* Cmce BaB2Se6(001) on R-3m Ca2PI(0001), fit 2: r²SCAN+rVV10 work of separation (WoS) 0.132 J m-2, smallest cross-interface atomic separation 3.62 angstrom, interfacial dipole 0.118 eV
* AuRu on amorphous HfO2: r²SCAN with HSE06 band edges (remark: a learned potential made the glass; doubtful) p-type Schottky barrier height 3.10 eV